Calculated properties

PBE gives an As atom occupying a Si lattice site (As(Si)) in NbWCSi (Pmm2) (1-in-8 replacement) (remark: doubtful: it includes the strain energy of another functional's geometry) a substitution energy of 0.10 eV.

SevenNet-0+D3(BJ) (machine-learned potential) predicts that an In atom occupying a Sr lattice site (In(Sr)) in strontiofluorite (SrF2) (1-in-8 replacement) has a substitution energy of 5.55 eV.

MACE-MPA-0 (machine-learned potential) predicts that Sb substituting for Si (site 2 of 2) in R8 Si (R-3) (1 in 32) (remark: doubtful) has a substitution energy of 0.45 eV.

SCAN predicts that a Ga atom occupying a Ge lattice site (Ga(Ge)) (3-fold site) in SnGe2SeTe2 (P3m1) (1-in-8 replacement) (remark: doubtful: it includes the strain energy of another functional's geometry) has a substitution energy of -0.09 eV.

PBEsol gives Al substituting for Si (site 3 of 4) in Si6C5Ge (Pmm2) (1 in 24) a substitution energy of 0.06 eV.

r2SCAN gives Zn on the B site in zinc-blende boron phosphide (substituted fraction x = 1/27) (remark: doubtful) a substitution energy of 3.10 eV.

SevenNet-l3i5 (machine-learned potential) predicts that a Sb atom occupying a Co lattice site (Sb(Co)) in stannite-type Cu2CoSnS4 (1-in-4 replacement) has a substitution energy of 1.05 eV.

PBEsol gives a Ba atom occupying a K lattice site (Ba(K)) in KMgP (Cmme) (at a (110) biaxial strain of -4.5% (ordered structure's axes), site fraction 1/8) a substitution energy of 0.32 eV.

SevenNet-l3i5 (machine-learned potential) gives a Sb atom occupying a Sn lattice site (Sb(Sn)) in Mn3Sn (P63/mmc) (1-in-6 replacement) a substitution energy of -0.25 eV.

SevenNet-0 (machine-learned potential) gives a Ta atom occupying a Zr lattice site (Ta(Zr)) in ZrAl3 (C2/m) (1-in-8 replacement) a substitution energy of 0.59 eV.

r2SCAN gives an As atom occupying a Te lattice site (As(Te)) in Li2Cu2SeTe (P4mm) (1-in-4 replacement) a substitution energy of 0.38 eV.

SevenNet-0 (machine-learned potential) predicts that a Cl atom occupying a Se lattice site (Cl(Se)) (4-fold site) in CsAg4Se3 (P4/mmm) (1-in-12 replacement) has a substitution energy of -1.39 eV.

MACE-MPA-0 (machine-learned potential) gives Nb substituting for Ta in TaMoSe4 (P-6m2) (1 in 4) (remark: doubtful: it includes the strain energy of another functional's geometry) a substitution energy of -0.17 eV.

PBEsol predicts that a P atom occupying an O lattice site (P(O)) in RbTlO (P4/nmm) (1-in-8 replacement) has a substitution energy of 3.32 eV.

PBEsol predicts that a Te atom occupying a P lattice site (Te(P)) in In4PN3 (P-43m) (1-in-4 replacement) (remark: doubtful: it includes the strain energy of another functional's geometry) has a substitution energy of 0.71 eV.

PBE gives a Sb atom occupying a Ge lattice site (Sb(Ge)) (site 1 of 2) in GeSi2N4 (Pm) (1-in-4 replacement) (remark: doubtful) a substitution energy of 4.24 eV.